crystal; system; method; remark; ΔH(298 K) relative to separated reactants [kJ/mol]
intermediate in the gas-phase oxidative addition of H2 to Rh(CH2CHCH2)(CO)2 to give RhH2(CH2CHCH2)(CO)2; singlet, with both the old and the new bonds; ωB97M-V//ωB97X-D3(BJ); not checked against measurements; 39.8
reactant complex of the gas-phase reaction Ru(C2H5)Cp(CO) + HOSiH2OSiH2OH → RuH(OSiH2OSiH2OH)(C2H5)Cp(CO); "singlet; second reactant: a molecular model of a pair of neighbouring silanols; surface modeled: silica"; ωB97M-V//ωB97X-D3(BJ); not checked against measurements; -41.9
post-reaction complex of the silylation RuCl2(CO)3 + Si2H6 → Ru(SiH3)Cl(CO)3 + SiH3Cl in the gas phase; singlet; PW6B95-D3(BJ)//ωB97X-D3(BJ); not checked against measurements; -153.4
prereaction complex for the ligand exchange HfF4(g) + Zn(C2H5)2(g) → Hf(C2H5)F3(g) + Zn(C2H5)F(g); singlet; ωB97M-V//ωB97X-D3(BJ); not checked against measurements; -28.7
product complex of the gas-phase ligand exchange Co(CH2CHCH2)(CO)3 + SiH3N(CH3)2 → Co(N(CH3)2)(CO)3 + SiH3CH2CHCH2; singlet; PBE0-D3(BJ)//ωB97X-D3(BJ); not checked against measurements; 102.1
product complex of the gas-phase reaction HfCp2Cl2 + Si(OH)(NH2)3 → Hf(OSi(NH2)3)CpCl2 + CpH; "singlet; second reactant: a molecular model of a silanol on nitride; surface modeled: silicon nitride"; r2SCAN-D4//ωB97X-D3(BJ); not checked against measurements; -55.1
reactant complex (RC) of the oxidative addition RhCl3(g) + NH3(g) → RhH(NH2)Cl3(g); singlet; PBE0-D3(BJ)//ωB97X-D3(BJ); "not checked against measurements; a ground state's spin is unsure"; -145.6
RhCl(CO)2···H2O2 precursor complex on the gas-phase protolysis pathway to Rh(OOH)(CO)2 + HCl; singlet; PBE0-D3(BJ)//ωB97X-D3(BJ); not checked against measurements; -102.6